crystal  system  theory  remark  result
a-InGaZnO4  O atom (bonded to 1 In, 1 Ga and 2 Zn; 3.27 Å from the defect) at interstitial H (charge -1; as a hydroxyl; nearest metals Zn at 2.2 Å, Zn at 2.4 Å, In at 2.8 Å, Ga at 2.9 Å and Zn at 3.1 Å)  LAK on r²SCAN geometries  such values missed their lab check; a learned potential made the glass; metals trap two of the electrons, and in HSE06 such forms are almost never as stable as charge +1; includes a lasting rearrangement of the glass  ¹⁷O quadrupole coupling constant (C_Q) 1.47 MHz
amorphous SiO2 with 4.1 OH per nm²  reaction O-[C4H12NSi]* + Mo(NtBu)2(NMe2)2 → O-Mo(NtBu)2(NMe2)* + [C4H12NSi]NMe2 (Mo(NtBu)2(NMe2)2 = bis(tert-butylimido)bis(dimethylamido)molybdenum) at a full inhibitor layer of bis(dimethylamino)dimethylsilane (bound by SiMe2(NMe2)2 + H* → SiC4H12N* + C2H7N; 2.1 per nm²), less one molecule per cell,, 1.45 nm² cell  rev-vdW-DF2//r²SCAN+rVV10  not checked against measurements; one patch of a glass that a learned potential made; the reference layer relaxed to a lower form; the slab has a lower form  ΔE‡ relative to the separated reactants 0.89 eV; ΔE‡ (from the adsorbed state) 1.70 eV; reaction energy from the separated reactants to the adsorbed products -0.20 eV; E(separated products) − E(separated reactants) 0.55 eV